Q: What does ωB97M(2) with measured sublimation enthalpies give for the reaction Mo(PhEt)2(g) + 32/3 O3(g) → Mo(s) + 16 CO2(g) + 10 H2(g) (PhEt: ethylbenzene) (remark: the same calculation in ωB97M-V missed its lab check)?
A: The reaction enthalpy at 298 K is -85.48 eV.